DFT results

With DFT-r2SCAN, we obtain for SiGe (F-43m) with Cd on 3.12% of the Si sites (7.3×10²⁰ cm⁻³) (ordered alloy, periodic array of neutral dopants, at the undoped r2SCAN lattice, no spin-orbit coupling) (remark: not checked against measurements; its carriers are neither clearly free nor bound) a conduction-band shift ΔE_c relative to the undoped crystal, aligned at the host cores of 0.075 eV, a spectral weight retained by the conduction band edge of 97 % and a Cd contribution to the conduction band minimum of 0.9 %.